DFT results

With vdW-DF-cx, we obtain for rhombohedral Bi2SrSe4 (R-3m, No. 166) a heat of formation of -0.85 eV atom⁻¹.

Calculations on Zn4SnP2S3 (I-4m2) with HSEsol yield a heat of formation of -0.67 eV atom⁻¹.